First-principles data

PBE predicts that ordered Ge0.5Si2Sn0.5C2 (space group P3m1) (-0.8% equibiaxial strain in (11-20)) has a density of states N(E) averaged over approximately E_F ± 0.2 eV of 0.133 states/eV per atom, an E_strain of 1.997 meV atom⁻¹ and a mean in-plane stress (negative in compression) of -2.669 GPa.